Calculated properties

Ce2NiRh5B2 (I4/mmm, No. 139) by r2SCAN meta-GGA → mean density of states in a window of roughly ±0.2 eV centred on E_F 1.912 states/eV per atom, spin polarisation of the electronic states near the Fermi level 84.93 %, maximum site-projected spin moment 0.407 μB
RbHg2GaTe4 (I222, No. 23) by r2SCAN meta-GGA → electron effective mass m* 0.23 m₀